{"formula": "RbKCuAs", "sg": "Ama2", "xc": "PBEsol", "remark": "doubtful", "static permittivity": 11.9}
{"formula": "LiNbO3-type zinc metastannate", "sg": "No. 161", "case": "Re substituting for Sn, 1 of 8 replaced", "xc": "r²SCAN+D3(BJ)", "net spin moment of the cell [μB]": 3, "largest spin moment on one atom [μB]": 1.745}
{"formula": "ZrIBr2", "sg": "#63", "case": "neutral He in an interstitial position (He_i), supercell size: 32 atoms", "xc": "rVV10", "remark": "doubtful: the cells may differ in a second way, such as a distortion that only some of them made, so their differences needn't come from the stated change", "density of states within about 0.4 eV of the Fermi level [states/eV per atom]": 0.626}
{"formula": "YGeBi", "sg": "Cmcm", "case": "neutral Y-on-Bi antisite, 30-atom cell, from the pure elements", "xc": "PBEsol", "remark": "doubtful", "defect formation energy [eV]": -0.04}
{"formula": "Sn3AsTe2", "sg": "#139", "xc": "r²SCAN", "energy of formation [eV per atom]": -0.14}
{"formula": "NbNiSn", "sg": "#194", "case": "neutral vacancy on the Ni sublattice (VNi), supercell size: 36 atoms", "xc": "HISS", "density of states within about 0.4 eV of the Fermi level [states/eV per atom]": 0.417}
{"formula": "Al8N7P", "sg": "#8", "case": "neutral vacancy on the N sublattice (VN) (site 1 of 7), supercell size: 32 atoms", "xc": "r²SCAN", "mean outward shift of the defect site's first shell of neighbours [Å]": -0.014, "largest shift of a host atom [Å]": 0.128}
{"formula": "LaBiO3", "sg": "#148", "case": "(10-11) surface plane, 10.2-Å-thick slab", "xc": "HSE06", "surface energy [J/m²]": 0.65}
{"formula": "RhCo3Al4", "sg": "#123", "xc": "r²SCAN", "density of states within about 0.4 eV of the Fermi level [states/eV per atom]": 0.424}
{"formula": "Li3BaNb4O12", "sg": "#204", "case": "neutral vacancy on the Li sublattice (VLi), supercell size: 40 atoms", "xc": "r²SCAN", "mean outward shift of the defect site's first shell of neighbours [Å]": 0.122, "largest shift of a host atom [Å]": 0.140}
{"formula": "Ni7As2Te", "sg": "#139", "case": "(100) surface plane, 3.8-Å-thick slab", "xc": "r²SCAN", "calculated band gap [eV]": 0.00}
{"formula": "Ca4CdAg3", "sg": "#229", "xc": "r²SCAN+SOC", "remark": "doubtful: it includes the strain energy of another functional's geometry", "energy of formation [eV per atom]": -0.29}
{"formula": "Au2InAl3", "sg": "#115", "xc": "HSE06", "density of states within about 0.4 eV of the Fermi level [states/eV per atom]": 0.253}
{"formula": "Mg3Co4Si4", "sg": "#217", "case": "Cd at the Mg position (CdMg), 1 out of 12", "xc": "r²SCAN+SOC", "substitution energy [eV]": 0.87}
{"formula": "scandium dioxide (ScO2)", "sg": "#12", "case": "(010) surface plane, 5.0-Å-thick slab", "xc": "r²SCAN", "electron affinity [eV]": 1.68}
{"formula": "Ru2CoNi2Al3", "sg": "#160", "case": "(11-20) surface plane, 8.2-Å-thick slab", "xc": "r²SCAN+rVV10", "remark": "doubtful: it includes the strain energy of another functional's geometry", "surface energy [J/m²]": 2.42}